Cd4FeOTe2Se2 (C2) by r2SCAN → average distance from Se to its 4 nearest neighbors 2.628 Å, average distance from Te to its 4 nearest neighbors 2.775 Å
ZrTiAs2TeSe (Imm2) by r2SCAN → average distance from Se to its 4 nearest neighbors 2.838 Å
MnAgIn2Se3S (Cm) by PBEsol → average distance from Se to its 4 nearest neighbors 2.604 Å, average distance from S to its 4 nearest neighbors 2.486 Å
Ca2Bi2Te3SeBr2 (Cm) by r2SCAN → average distance from Se to its 4 nearest neighbors 2.977 Å, average distance from Te to its 4 nearest neighbors 3.121 Å